{"formula": "Ba2CdBi2", "sg": "Cmc21", "case": "(100) surface, 10.0 Å film", "xc": "HSEsol", "electron affinity (EA) [eV]": 3.07}